Simulation summary

monoclinic ZrO2 (P2_1/c), Ru_{Zr} defect, charge -2, atom: Zr with 7 O at 1.97 to 2.29 Å, 3.9 Å from the defect
functional: r²SCAN ΔSCF
remark: such values missed their lab check, which had only other elements
Zr 3d BE shift vs. pristine crystal: -0.92 eV
Zr 3d initial-state CLS vs. defect-free bulk: -0.59 eV
final-state relaxation contribution to the Zr 3d BE shift from the perfect-lattice value: -0.33 eV

HfZrO4 (Pc), vacancy of O, polar orthorhombic phase, Hf and Zr in alternate (001) planes, charge 0, on the O site with 2 Hf at 2.12 to 2.24 Å and 2 Zr at 2.15 to 2.26 Å, atom: Zr with 6 O at 2.05 to 2.24 Å, 2.1 Å from the defect
functional: PBEsol ΔSCF on r²SCAN geometries
remark: such values missed their lab check, which had only other elements
Zr 3d BE shift vs. pristine crystal: -0.96 eV

orthorhombic Hf0.5Zr0.5O2(100) on amorphous SiO2, Zr atom (bonded to 7 O at 2.02 to 2.31 Å; 2.2 Å from the defect's centre; 6.3 Å into the orthorhombic Hf0.5Zr0.5O2 from the interface) at an O vacancy (charge +2; 5.7 Å into the orthorhombic Hf0.5Zr0.5O2 from the interface) in a stack
functional: HSE06 ΔSCF
remark: atoms' shifts narrowly missed their lab check; one small model of the interface; the alloy is an ordered stand-in; atoms move off their sites; the defect has rebonded away from its first site
core-level Zr 3d binding-energy shift (relative to the mean line inside the orthorhombic Hf0.5Zr0.5O2 without the defect): 0.47 eV